DFT results

Sc substituting for Er in Cs2NaErCl6 (space group Fm-3m) (1 in 4) was studied in GGA-PBEsol (remark: doubtful: the cells may be in different spin or electronic states, so their differences needn't come from the stated change), where its density of states N(E) averaged over approximately EF ± 0.4 eV equals 0.314 states/eV per atom.
Within DFT-LDA, a substitutional P impurity at the Te site (P_Te) in BaLaTe2 (space group No. 166) (1 in every 14 substituted) is found to have a density of states N(E) averaged over approximately EF ± 0.4 eV of 0.472 states/eV per atom.
Within DFT-LDA, MoCrMnAl (space group No. 216) is found to have a density of states N(E) averaged over approximately EF ± 0.4 eV of 0.909 states/eV per atom, a spin polarization around the Fermi energy of -31.35 % and a highest spin magnetic moment among all atomic sites of 1.110 Bohr magnetons.
Within vdW-DF3-opt1, Ta2PdS6 (space group C2/m) is found to have a density of states N(E) averaged over approximately EF ± 0.4 eV of 0.150 states/eV per atom.
A substitutional Cd impurity at the In site (Cd_In) in TiAuIn2 (space group No. 123) (1 in every 16 substituted) was studied in r²SCAN, where its density of states N(E) averaged over approximately EF ± 0.4 eV equals 0.543 states/eV per atom.
A neutral vacancy on the S sublattice (V_S) (site 2 of 7) in ordered TaWS3.5Te0.5 (space group No. 1) (cell size N_atoms = 24) was studied in r2SCAN+D3(BJ), where its density of states N(E) averaged over approximately EF ± 0.4 eV equals 0.416 states/eV per atom.
Hf4NbS10 (space group No. 12) was studied in HSE03, where its density of states N(E) averaged over approximately EF ± 0.4 eV equals 0.220 states/eV per atom.
Within r2SCAN+D3(BJ)-ATM, a neutral H interstitial defect (H_i) in Ti3IrO (space group No. 140) (cell size N_atoms = 30) is found to have a density of states N(E) averaged over approximately EF ± 0.4 eV of 0.745 states/eV per atom.
Within GGA-PBEsol, a substitutional Au impurity at the Ag site (Au_Ag) (next to 2 Ag, 6 Al, 2 Mo and 2 Nb) in NbMoAg2Al4 (space group No. 25) (1 in every 8 substituted) is found to have a density of states N(E) averaged over approximately EF ± 0.4 eV of 0.643 states/eV per atom.
A substitutional Ti impurity at the Zr site (Ti_Zr) in ScZrGa4 (space group No. 216) (1 in every 4 substituted) was studied in r²SCAN, where its density of states N(E) averaged over approximately EF ± 0.4 eV equals 0.398 states/eV per atom.
A substitutional Rh impurity at the Pd site (Rh_Pd) in delafossite PdCoO2 (space group No. 166) (1 in every 7 substituted) was studied in GGA-PBEsol, where its density of states N(E) averaged over approximately EF ± 0.4 eV equals 0.400 states/eV per atom.
Within r²SCAN, a substitutional Au impurity at the Ir site (Au_Ir) in IrGe4 (space group No. 152) (1 in every 6 substituted) is found to have a density of states N(E) averaged over approximately EF ± 0.4 eV of 0.197 states/eV per atom.